First-principles data

S substituting for Sc at the Σ3 (112)[1-10] symmetric tilt grain boundary in L12 Al3Sc, 0.61 solute atoms per nm² | r2SCAN meta-GGA | shortest S-Al contact: 2.44 angstrom | shortest S-Sc contact: 2.55 angstrom | net atomic charge of the S solute from Bader analysis: -1.63 e | dilation normal to the GB plane relative to the clean GB: 0.05 angstrom